Formula; Space group; System; Functional; Result
B19 TiAu; Pmma; neutral vacant Ti site, Ti-rich; r²SCAN; "formation energy without structural relaxation 2.15 eV; change in total magnetic moment 2.5 μB"
orthorhombic AgC6F5; Cmcm; (110) facet, F termination above F, C, CF and C; r2SCAN+rVV10; specific surface energy 0.17 J/m2